DFT results

* TaW5Mo6 in Immm, neutral Mo vacancy (next to 2 Ta and 6 W), 24-atom cell, from the pure elements: HSE06 hybrid DFT (remark: doubtful: it includes the strain energy of another functional's geometry) formation energy E_f 4.04 eV
* hexagonal Nb4GeC2Sb in P-6m2, neutral Nb vacancy (V_Nb) (site 1 of 2), relative to the pure elements, supercell of 32 atoms: MACE-MPA-0 (machine-learned potential) formation energy E_f 2.60 eV